DFT results

amorphous SiO2 surface carrying 4.1 × 10¹⁴ OH/cm², band of the Si-O stretch of OH bonded to Si (mixed with the bend of OH bonded to Si; motion of the slab's own bonds; the higher in wavenumber of 2 such; one mode per cell) at the reacting site after the step O-H* + SiMe3(OEt) → O-SiMe2(OEt)* + CH4, in-plane cell area of 1.5 nm² / r2SCAN+rVV10 (remark: not checked against measurements; one small patch, and a learned potential made the glass; the product may have lower forms) / infrared band strength per cell for out-of-plane polarisation: 120 km/mol